| formula | symmetry | method | remark | result |
|---|---|---|---|---|
| sodium tetrachloroindate | I-4, tetragonal | WC | doubtful | harmonic mean of the directional hole effective masses 2.634 m₀ |
| Pb6HgS6Se | R3m, rhombohedral | LDA | - | harmonic mean of the directional hole effective masses 0.634 m₀ |
| NaRhS2 | R-3m, rhombohedral | TM | - | harmonic mean of the directional hole effective masses 1.424 m₀ |
| RbLi2PBr6 | R-3, rhombohedral | PBEsol | doubtful | harmonic mean of the directional hole effective masses 2.440 m₀ |
| Zn4SnSiO8 | I-4, tetragonal | PBEsol | doubtful | harmonic mean of the directional hole effective masses 3.012 m₀ |
| YScGeO5 | C2/c, monoclinic | r2SCAN | - | harmonic mean of the directional hole effective masses 1.140 m₀; maximum zone-centre vibrational frequency of the computational cell 810.0 cm-1 |
| In5P4As | Imm2, orthorhombic | PBEsol | - | harmonic mean of the directional hole effective masses 0.080 m₀; VRH shear modulus G 31.09 GPa; E_Hill 80.35 GPa; Poisson's ratio (Voigt–Reuss–Hill average) 0.292; empirical-model Hv 4.695 GPa |
| KRb3Tl4S4 | P3m1, trigonal | PBEsol | - | harmonic mean of the directional hole effective masses 1.081 m₀; VRH shear modulus G 8.19 GPa; E_Hill 21.23 GPa; C11 29.36 GPa; C12 10.17 GPa; C13 12.64 GPa |